Relaxed structures from a DFT study of interstitial H near the interface of pseudomorphic Si on Si0.75Ge0.25(001)

They can include metastable forms and reference structures, such as a clean host or a free molecule. Learned potentials proposed many of the starting structures, and made any amorphous part.

A periodic cell (Ge30HSi210, net moment 1 μB), relaxed in r2SCAN:
241
Lattice="12.287 0 0 0 12.287 0 0 0 32.6992" pbc="T T T"
Si 7.994 0.604 0.685
Si 11.675 1.873 0.691
Si 3.07 3.064 0.708
Si 6.747 4.328 0.688
Ge 10.443 5.528 0.713
Si 1.852 6.751 0.705
Si 5.526 8.001 0.704
Ge 9.21 9.221 0.713
Ge 0.638 10.408 0.69
Si 4.313 11.674 0.712
Si 2.438 4.902 2.046
Si 6.17 6.168 2.043
Ge 0.02 0.029 2.076
Si 3.7 1.23 2.067
Ge 7.387 2.467 2.067
Si 11.078 3.671 2.092
Si 9.848 7.38 2.108
Si 1.249 8.563 2.096
Si 4.91 9.832 2.075
Si 8.559 11.082 2.077
Si 1.889 0.62 3.443
Si 5.532 1.815 3.434
Si 0.618 4.323 3.431
Ge 4.298 5.551 3.415
Si 7.992 6.776 3.416
Si 3.077 9.225 3.442
Si 6.74 10.452 3.441
Si 9.255 3.061 3.453
Si 11.695 7.972 3.454
Ge 10.41 11.679 3.474
Si 6.154 0.007 4.808
Ge 1.236 2.47 4.827
Ge 4.933 3.662 4.836
Ge 8.623 4.927 4.821
Si 0.016 6.139 4.823
Si 3.658 7.392 4.806
Si 7.373 8.6 4.76
Si 11.085 9.805 4.797
Si 2.501 11.081 4.791
Si 9.82 1.26 4.86
Si 7.97 0.652 6.181
Si 11.658 1.859 6.214
Si 3.081 3.078 6.229
Si 6.781 4.296 6.219
Si 10.49 5.521 6.208
Si 1.854 6.749 6.178
Ge 5.541 7.961 6.164
Ge 9.23 9.172 6.16
Ge 0.638 10.47 6.176
Si 4.311 11.726 6.161
Si 1.237 8.583 7.524
Ge 4.939 9.879 7.55
Si 0.021 0.05 7.568
Si 3.703 1.243 7.567
Si 7.382 2.468 7.571
Si 11.073 3.691 7.583
Si 2.482 4.921 7.554
Si 6.15 6.112 7.573
Si 9.827 7.323 7.563
Ge 8.629 11.085 7.562
Si 1.862 0.642 8.926
Si 5.539 1.876 8.922
Si 9.221 3.067 8.937
Si 0.655 4.299 8.91
Si 4.317 5.498 8.928
Si 7.992 6.717 8.909
Ge 11.68 7.996 8.93
Ge 3.046 9.231 8.941
Si 6.784 10.455 8.943
Si 10.496 11.716 8.931
Ge 6.183 0.03 10.308
Si 9.831 1.231 10.297
Si 1.273 2.48 10.287
Si 4.92 3.681 10.316
Si 8.569 4.899 10.283
Si 0.076 6.127 10.273
Ge 3.711 7.338 10.339
Ge 7.394 8.581 10.306
Si 11.093 9.894 10.295
Si 2.415 11.095 10.302
Ge 10.479 5.523 11.59
Si 9.256 9.319 11.627
Si 8.033 0.637 11.709
Ge 11.702 1.821 11.668
Si 3.076 3.084 11.684
Si 6.757 4.295 11.682
Si 1.839 6.737 11.712
Si 5.564 7.952 11.723
Si 0.629 10.451 11.686
Ge 4.272 11.691 11.685
Si 10.12 7.521 12.799
Si 7.38 2.47 13.046
Si 1.302 8.623 13.03
Si 3.645 1.251 13.064
Ge 11.044 3.692 13.098
Si 2.436 4.899 13.064
Si 6.069 6.09 13.074
Ge 4.946 9.81 13.097
Si 8.623 11.078 13.071
Si 0.017 12.254 13.074
H 8.879 7.081 13.723
Si 1.845 0.58 14.427
Ge 5.519 1.841 14.439
Si 9.161 3.096 14.446
Si 0.631 4.288 14.432
Si 4.251 5.509 14.446
Ge 11.747 8.048 14.427
Si 10.457 11.669 14.424
Si 3.079 9.202 14.462
Si 6.805 10.455 14.455
Si 7.628 6.642 14.711
Ge 9.801 1.229 15.812
Ge 1.23 2.436 15.82
Si 4.902 3.703 15.828
Ge 0.004 6.119 15.827
Si 3.679 7.361 15.81
Si 11.039 9.865 15.821
Si 2.451 11.043 15.802
Si 6.136 12.259 15.825
Si 8.558 4.865 15.879
Si 7.325 8.635 15.868
Si 7.944 0.593 17.198
Si 11.654 1.842 17.207
Si 3.09 3.074 17.196
Si 6.723 4.275 17.215
Si 10.41 5.517 17.193
Si 1.863 6.763 17.199
Si 5.491 7.996 17.196
Si 9.211 9.207 17.174
Si 0.605 10.451 17.167
Si 4.283 11.659 17.168
Si 3.683 1.217 18.531
Si 11.039 3.683 18.545
Si 2.456 4.912 18.544
Si 6.128 6.146 18.537
Si 9.816 7.369 18.534
Si 1.218 8.608 18.529
Si 8.583 11.043 18.536
Si 12.275 12.281 18.537
Si 7.342 2.432 18.559
Si 4.878 9.832 18.551
Si 1.834 0.612 19.883
Si 5.509 1.823 19.907
Si 9.195 3.061 19.891
Si 0.603 4.301 19.886
Si 4.294 5.529 19.897
Si 7.971 6.757 19.887
Si 11.664 7.984 19.879
Si 3.045 9.222 19.901
Si 6.738 10.433 19.888
Si 10.429 11.663 19.884
Si 9.818 1.22 21.238
Si 1.219 2.455 21.234
Si 4.904 3.68 21.242
Si 8.588 4.911 21.236
Si 12.278 6.144 21.235
Si 3.672 7.373 21.241
Si 7.358 8.596 21.241
Si 11.046 9.824 21.236
Si 2.44 11.062 21.247
Si 6.13 12.271 21.248
Si 7.977 0.606 22.59
Si 11.663 1.839 22.585
Si 3.059 3.07 22.588
Si 6.749 4.296 22.59
Si 10.434 5.527 22.584
Si 1.831 6.757 22.59
Si 5.516 7.983 22.591
Si 9.204 9.211 22.588
Si 0.597 10.444 22.592
Si 4.287 11.665 22.596
Si 12.275 0 23.942
Si 3.677 1.227 23.939
Si 7.366 2.452 23.938
Si 11.051 3.684 23.935
Si 2.447 4.913 23.939
Si 6.135 6.14 23.939
Si 9.821 7.368 23.937
Si 1.218 8.601 23.94
Si 4.905 9.824 23.944
Si 8.594 11.054 23.942
Si 1.834 0.614 25.289
Si 5.522 1.84 25.287
Si 9.209 3.068 25.288
Si 0.606 4.3 25.289
Si 4.292 5.526 25.288
Si 7.98 6.753 25.288
Si 11.663 7.985 25.289
Si 3.062 9.213 25.29
Si 6.75 10.44 25.291
Si 10.435 11.672 25.294
Si 9.824 1.23 26.644
Si 1.224 2.459 26.64
Si 4.91 3.683 26.637
Si 8.594 4.91 26.639
Si 12.28 6.143 26.641
Si 3.68 7.37 26.636
Si 7.37 8.598 26.638
Si 11.054 9.829 26.641
Si 2.453 11.059 26.638
Si 6.137 12.285 26.639
Si 7.979 0.614 27.99
Si 11.671 1.846 27.993
Si 3.07 3.072 27.989
Si 6.751 4.296 27.989
Si 10.437 5.524 27.989
Si 1.84 6.758 27.988
Si 5.526 7.982 27.983
Si 9.211 9.216 27.99
Si 0.613 10.444 27.988
Si 4.295 11.673 27.99
Si 0.004 0.001 29.338
Si 3.685 1.232 29.342
Si 7.366 2.455 29.343
Si 11.057 3.687 29.347
Si 2.458 4.918 29.338
Si 6.135 6.141 29.336
Si 9.824 7.369 29.335
Si 1.232 8.604 29.338
Si 4.917 9.826 29.331
Si 8.599 11.061 29.341
Si 1.845 0.616 30.693
Si 5.525 1.845 30.7
Si 9.209 3.068 30.692
Si 0.621 4.305 30.691
Si 4.296 5.532 30.696
Si 7.976 6.759 30.682
Si 11.671 7.982 30.677
Si 3.082 9.212 30.686
Si 6.754 10.446 30.686
Si 10.448 11.68 30.684
Si 9.837 1.23 32.047
Si 1.234 2.462 32.043
Si 8.577 4.913 32.026
Si 0.022 6.156 32.034
Si 7.347 8.596 32.03
Si 11.058 9.827 32.01
Si 2.498 11.063 32.029
Si 6.146 12.285 32.046
Si 4.905 3.69 32.051
Si 3.688 7.375 32.053

A periodic cell (Ge30HSi210, net moment 1 μB), relaxed in r2SCAN:
241
Lattice="12.287 0 0 0 12.287 0 0 0 32.6992" pbc="T T T"
Si 7.991 0.6 0.687
Si 11.673 1.868 0.692
Si 3.068 3.057 0.71
Si 6.744 4.322 0.69
Ge 10.442 5.523 0.714
Si 1.848 6.741 0.705
Si 5.523 7.994 0.704
Ge 9.209 9.215 0.712
Ge 0.637 10.401 0.688
Si 4.314 11.667 0.711
Si 2.432 4.891 2.049
Si 6.165 6.16 2.046
Ge 0.018 0.02 2.074
Si 3.7 1.22 2.064
Ge 7.381 2.461 2.072
Si 11.073 3.663 2.094
Si 9.844 7.373 2.109
Si 1.242 8.551 2.092
Si 4.906 9.822 2.074
Si 8.556 11.074 2.076
Si 1.891 0.603 3.438
Si 5.525 1.805 3.439
Si 0.613 4.308 3.437
Ge 4.292 5.539 3.417
Si 7.989 6.766 3.417
Si 3.07 9.205 3.437
Si 6.738 10.439 3.438
Si 9.252 3.05 3.455
Si 11.692 7.961 3.455
Ge 10.409 11.666 3.473
Ge 1.237 2.445 4.824
Ge 4.919 3.65 4.844
Ge 8.618 4.916 4.822
Si 0.01 6.128 4.826
Si 3.65 7.376 4.809
Si 7.368 8.588 4.761
Si 11.079 9.791 4.8
Si 2.489 11.056 4.782
Si 6.149 12.277 4.805
Si 9.818 1.244 4.858
Si 4.3 11.694 6.143
Si 7.968 0.632 6.176
Si 11.664 1.824 6.209
Si 3.065 3.065 6.241
Si 6.776 4.279 6.218
Si 10.486 5.506 6.21
Si 1.846 6.735 6.186
Ge 5.535 7.946 6.163
Ge 9.224 9.157 6.164
Ge 0.632 10.45 6.183
Si 3.683 1.201 7.542
Si 1.226 8.567 7.537
Ge 4.929 9.86 7.55
Si 0.006 0.017 7.588
Si 7.379 2.447 7.561
Si 11.094 3.663 7.56
Si 2.46 4.913 7.576
Si 6.144 6.097 7.57
Si 9.818 7.308 7.57
Ge 8.62 11.068 7.568
Si 1.853 0.627 8.928
Si 5.522 1.822 8.881
Si 9.251 3.024 8.895
Si 0.627 4.297 8.943
Si 4.312 5.492 8.929
Si 7.978 6.7 8.913
Ge 11.667 7.979 8.945
Ge 3.039 9.221 8.947
Si 6.774 10.433 8.944
Si 10.48 11.67 8.962
Si 4.881 3.616 10.248
Si 8.635 4.855 10.218
Ge 6.175 0.01 10.306
Si 9.833 1.209 10.296
Si 1.271 2.47 10.293
Si 0.026 6.125 10.32
Ge 3.693 7.326 10.349
Ge 7.39 8.568 10.316
Si 11.061 9.842 10.343
Si 2.401 11.086 10.309
Si 6.865 3.953 11.413
Si 8.043 0.58 11.703
Ge 11.704 1.808 11.668
Si 3.074 3.096 11.69
Ge 10.418 5.546 11.668
Si 1.819 6.745 11.722
Si 5.521 8.032 11.721
Si 9.233 9.225 11.704
Si 0.613 10.44 11.696
Ge 4.248 11.723 11.686
H 6.46 5.201 12.391
Si 7.419 2.393 13.046
Si 1.245 8.612 13.048
Si 3.636 1.276 13.07
Ge 11.066 3.686 13.094
Si 2.467 4.927 13.066
Si 9.788 7.396 13.059
Ge 4.905 9.861 13.111
Si 8.621 11.041 13.073
Si 0.011 12.249 13.082
Si 6.037 6.458 13.342
Si 1.84 0.592 14.431
Ge 5.522 1.864 14.433
Si 9.179 3.112 14.441
Si 0.653 4.308 14.435
Ge 11.655 8.026 14.425
Si 10.45 11.668 14.429
Si 4.235 5.565 14.511
Si 8.012 6.831 14.511
Si 3.038 9.208 14.47
Si 6.793 10.471 14.466
Ge 9.806 1.243 15.809
Ge 1.238 2.452 15.821
Si 4.919 3.729 15.829
Si 8.584 4.939 15.813
Ge 0.013 6.139 15.835
Si 11.045 9.873 15.832
Si 2.448 11.06 15.809
Si 6.141 12.285 15.826
Si 3.655 7.401 15.855
Si 7.388 8.655 15.852
Si 7.952 0.621 17.199
Si 11.659 1.861 17.206
Si 3.1 3.095 17.194
Si 6.755 4.331 17.179
Si 10.415 5.531 17.189
Si 1.849 6.79 17.232
Si 5.528 8.012 17.173
Si 9.222 9.255 17.204
Si 0.607 10.47 17.175
Si 4.29 11.677 17.165
Si 12.281 0.016 18.54
Si 3.692 1.238 18.529
Si 7.362 2.48 18.531
Si 11.045 3.702 18.546
Si 2.461 4.928 18.548
Si 6.139 6.171 18.533
Si 9.825 7.39 18.533
Si 1.213 8.635 18.55
Si 4.907 9.846 18.532
Si 8.595 11.084 18.557
Si 1.843 0.632 19.881
Si 5.527 1.857 19.887
Si 9.204 3.084 19.891
Si 0.609 4.316 19.887
Si 4.303 5.547 19.892
Si 7.982 6.779 19.885
Si 11.661 8.005 19.892
Si 3.066 9.237 19.889
Si 6.748 10.458 19.891
Si 10.441 11.694 19.898
Si 6.141 0.015 21.24
Si 9.825 1.247 21.246
Si 1.225 2.472 21.236
Si 4.913 3.7 21.239
Si 8.594 4.932 21.236
Si 12.284 6.16 21.238
Si 3.681 7.39 21.238
Si 7.365 8.616 21.241
Si 11.047 9.845 21.244
Si 2.455 11.079 21.239
Si 7.984 0.625 22.592
Si 11.671 1.859 22.591
Si 3.068 3.087 22.587
Si 6.755 4.312 22.589
Si 10.441 5.542 22.586
Si 1.84 6.773 22.588
Si 5.524 8 22.59
Si 9.207 9.229 22.594
Si 0.61 10.459 22.587
Si 4.297 11.69 22.59
Si 12.283 0.013 23.94
Si 3.682 1.244 23.939
Si 7.37 2.468 23.94
Si 11.056 3.701 23.94
Si 2.454 4.928 23.938
Si 6.14 6.155 23.939
Si 9.826 7.383 23.938
Si 1.225 8.615 23.938
Si 4.911 9.844 23.938
Si 8.596 11.07 23.945
Si 1.84 0.627 25.289
Si 5.527 1.853 25.288
Si 9.214 3.08 25.289
Si 0.613 4.313 25.29
Si 4.298 5.538 25.288
Si 7.985 6.765 25.288
Si 11.67 7.996 25.288
Si 3.069 9.227 25.287
Si 6.753 10.453 25.291
Si 10.442 11.683 25.292
Si 6.138 0.008 26.64
Si 9.828 1.238 26.643
Si 1.227 2.469 26.64
Si 4.912 3.694 26.638
Si 8.597 4.919 26.64
Si 12.284 6.154 26.641
Si 3.683 7.382 26.635
Si 7.372 8.607 26.638
Si 11.057 9.838 26.64
Si 2.456 11.07 26.638
Si 7.982 0.619 27.99
Si 11.673 1.852 27.993
Si 3.073 3.079 27.989
Si 6.754 4.302 27.99
Si 10.44 5.531 27.989
Si 1.844 6.766 27.988
Si 5.529 7.989 27.983
Si 9.214 9.222 27.989
Si 0.616 10.451 27.988
Si 4.297 11.68 27.991
Si 0.004 0.006 29.338
Si 3.685 1.236 29.343
Si 7.366 2.458 29.343
Si 11.057 3.691 29.347
Si 2.459 4.923 29.337
Si 6.135 6.144 29.337
Si 9.823 7.373 29.335
Si 1.232 8.608 29.338
Si 4.917 9.83 29.332
Si 8.6 11.065 29.34
Si 1.845 0.616 30.693
Si 5.526 1.845 30.701
Si 9.21 3.069 30.692
Si 0.621 4.304 30.689
Si 4.296 5.531 30.697
Si 7.977 6.759 30.683
Si 11.672 7.982 30.676
Si 3.083 9.211 30.688
Si 6.755 10.445 30.686
Si 10.448 11.681 30.685
Si 9.834 1.229 32.049
Si 1.232 2.46 32.044
Si 8.575 4.911 32.028
Si 0.019 6.152 32.033
Si 7.345 8.593 32.031
Si 11.057 9.825 32.009
Si 2.497 11.061 32.029
Si 6.146 12.282 32.046
Si 4.903 3.687 32.053
Si 3.685 7.371 32.054

A periodic cell (Ge30HSi210, charge +1), relaxed in r2SCAN:
241
Lattice="12.287 0 0 0 12.287 0 0 0 32.6992" pbc="T T T"
Si 7.991 0.604 0.685
Si 11.673 1.872 0.691
Si 3.068 3.062 0.708
Si 6.745 4.327 0.688
Ge 10.442 5.527 0.712
Si 1.849 6.749 0.706
Si 5.523 8.001 0.704
Ge 9.208 9.22 0.712
Ge 0.636 10.407 0.689
Si 4.311 11.674 0.712
Si 2.434 4.899 2.047
Si 6.167 6.167 2.042
Ge 0.017 0.028 2.074
Si 3.697 1.229 2.067
Ge 7.382 2.466 2.068
Si 11.074 3.669 2.092
Si 9.845 7.378 2.107
Si 1.245 8.562 2.095
Si 4.907 9.831 2.075
Si 8.556 11.081 2.075
Si 1.885 0.618 3.443
Si 5.526 1.815 3.435
Si 0.613 4.319 3.433
Ge 4.294 5.55 3.413
Si 7.989 6.775 3.414
Si 3.073 9.223 3.442
Si 6.737 10.451 3.439
Si 9.251 3.059 3.452
Si 11.692 7.971 3.453
Ge 10.407 11.678 3.472
Si 6.149 0.006 4.807
Ge 1.229 2.464 4.83
Ge 4.924 3.661 4.837
Ge 8.617 4.925 4.818
Si 0.011 6.137 4.822
Si 3.653 7.389 4.804
Si 7.368 8.598 4.757
Si 11.081 9.804 4.794
Si 2.496 11.08 4.79
Si 9.816 1.257 4.858
Si 7.966 0.65 6.179
Si 11.649 1.852 6.218
Si 3.072 3.077 6.231
Si 6.776 4.293 6.216
Si 10.485 5.518 6.205
Si 1.849 6.747 6.177
Ge 5.536 7.959 6.16
Ge 9.225 9.17 6.157
Ge 0.633 10.468 6.175
Si 4.306 11.726 6.159
Si 1.234 8.583 7.521
Ge 4.934 9.877 7.544
Si 0.013 0.04 7.576
Si 3.697 1.24 7.566
Si 7.376 2.465 7.567
Si 11.066 3.688 7.583
Si 2.471 4.922 7.558
Si 6.143 6.11 7.566
Si 9.821 7.32 7.558
Ge 8.622 11.08 7.559
Si 1.857 0.64 8.925
Si 5.534 1.873 8.918
Si 9.215 3.062 8.935
Si 0.643 4.296 8.917
Si 4.312 5.496 8.924
Si 7.986 6.714 8.902
Ge 11.675 7.993 8.924
Ge 3.042 9.233 8.935
Si 6.775 10.456 8.938
Si 10.482 11.707 8.939
Ge 6.177 0.029 10.305
Si 9.826 1.228 10.299
Si 1.27 2.477 10.288
Si 4.915 3.68 10.31
Si 8.56 4.896 10.276
Si 0.072 6.132 10.274
Ge 3.706 7.339 10.329
Ge 7.382 8.576 10.295
Si 11.091 9.882 10.3
Si 2.412 11.094 10.298
Ge 10.468 5.509 11.594
Si 9.231 9.318 11.633
Si 8.026 0.635 11.706
Ge 11.701 1.816 11.664
Si 3.076 3.081 11.681
Si 6.754 4.285 11.678
Si 1.842 6.737 11.709
Si 5.551 7.96 11.719
Si 0.626 10.452 11.686
Ge 4.265 11.695 11.681
Si 10.114 7.516 12.812
Si 7.379 2.467 13.045
Si 1.295 8.62 13.024
Si 3.643 1.252 13.064
Ge 11.057 3.686 13.102
Si 2.447 4.9 13.059
Si 6.068 6.091 13.055
Ge 4.928 9.814 13.094
Si 8.618 11.084 13.077
Si 0.016 12.254 13.076
H 8.877 7.051 13.705
Si 1.845 0.58 14.427
Ge 5.519 1.842 14.437
Si 9.166 3.09 14.438
Si 0.646 4.287 14.434
Ge 11.742 8.045 14.449
Si 6.79 10.46 14.449
Si 10.457 11.674 14.424
Si 4.253 5.511 14.453
Si 3.067 9.201 14.464
Si 7.673 6.658 14.668
Ge 9.806 1.233 15.816
Ge 1.235 2.433 15.823
Si 4.902 3.701 15.829
Ge 0.015 6.111 15.834
Si 3.674 7.363 15.812
Si 11.04 9.876 15.827
Si 2.45 11.046 15.804
Si 6.137 12.264 15.826
Si 8.579 4.866 15.873
Si 7.339 8.648 15.862
Si 7.948 0.597 17.196
Si 11.66 1.844 17.209
Si 3.092 3.075 17.2
Si 6.722 4.286 17.21
Si 10.418 5.523 17.203
Si 1.867 6.763 17.209
Si 5.494 7.99 17.194
Si 9.219 9.21 17.183
Si 0.609 10.454 17.173
Si 4.285 11.661 17.167
Si 3.688 1.219 18.532
Si 11.046 3.683 18.549
Si 2.46 4.911 18.549
Si 6.133 6.148 18.544
Si 9.822 7.372 18.543
Si 1.223 8.611 18.533
Si 4.893 9.835 18.543
Si 8.589 11.05 18.539
Si 12.28 12.284 18.541
Si 7.354 2.442 18.55
Si 1.84 0.614 19.884
Si 5.517 1.832 19.9
Si 9.202 3.066 19.893
Si 0.609 4.303 19.891
Si 4.295 5.53 19.9
Si 7.977 6.76 19.892
Si 11.671 7.986 19.886
Si 3.057 9.22 19.896
Si 6.746 10.436 19.889
Si 10.436 11.666 19.887
Si 9.822 1.223 21.239
Si 1.223 2.456 21.237
Si 4.909 3.682 21.244
Si 8.592 4.913 21.239
Si 12.283 6.145 21.24
Si 3.677 7.375 21.244
Si 7.362 8.599 21.244
Si 11.051 9.826 21.239
Si 2.45 11.063 21.244
Si 6.138 12.279 21.245
Si 7.982 0.609 22.592
Si 11.667 1.841 22.587
Si 3.064 3.072 22.59
Si 6.752 4.297 22.592
Si 10.438 5.528 22.587
Si 1.836 6.759 22.593
Si 5.521 7.985 22.593
Si 9.209 9.213 22.591
Si 0.606 10.444 22.59
Si 4.294 11.671 22.593
Si 12.281 0.001 23.941
Si 3.681 1.229 23.94
Si 7.369 2.454 23.94
Si 11.054 3.685 23.938
Si 2.451 4.915 23.941
Si 6.138 6.141 23.941
Si 9.825 7.369 23.94
Si 1.222 8.602 23.941
Si 4.91 9.829 23.943
Si 8.598 11.056 23.944
Si 1.838 0.616 25.289
Si 5.525 1.842 25.289
Si 9.212 3.069 25.289
Si 0.609 4.301 25.29
Si 4.295 5.528 25.289
Si 7.983 6.755 25.29
Si 11.667 7.986 25.291
Si 3.067 9.216 25.29
Si 6.754 10.442 25.291
Si 10.44 11.673 25.293
Si 6.139 -0.001 26.64
Si 9.827 1.23 26.644
Si 1.226 2.46 26.641
Si 4.912 3.685 26.638
Si 8.596 4.911 26.64
Si 12.283 6.144 26.642
Si 3.682 7.372 26.637
Si 7.372 8.599 26.639
Si 11.056 9.83 26.642
Si 2.455 11.061 26.639
Si 7.981 0.614 27.99
Si 11.673 1.846 27.993
Si 3.072 3.073 27.99
Si 6.753 4.297 27.99
Si 10.439 5.525 27.99
Si 1.842 6.76 27.988
Si 5.527 7.983 27.984
Si 9.213 9.216 27.991
Si 0.615 10.445 27.988
Si 4.297 11.674 27.991
Si 0.005 0.002 29.338
Si 3.686 1.232 29.343
Si 7.366 2.455 29.343
Si 11.058 3.688 29.348
Si 2.459 4.918 29.338
Si 6.136 6.141 29.337
Si 9.824 7.369 29.336
Si 1.232 8.604 29.339
Si 4.917 9.826 29.332
Si 8.6 11.061 29.341
Si 1.845 0.616 30.693
Si 5.525 1.845 30.701
Si 9.21 3.068 30.692
Si 0.622 4.305 30.691
Si 4.296 5.532 30.697
Si 7.976 6.759 30.683
Si 11.671 7.982 30.677
Si 3.082 9.211 30.688
Si 6.753 10.446 30.687
Si 10.448 11.68 30.685
Si 9.835 1.23 32.047
Si 1.233 2.461 32.043
Si 8.576 4.912 32.027
Si 0.021 6.155 32.034
Si 7.345 8.595 32.03
Si 11.057 9.827 32.01
Si 2.497 11.063 32.029
Si 6.145 12.285 32.047
Si 4.904 3.689 32.052
Si 3.686 7.374 32.054
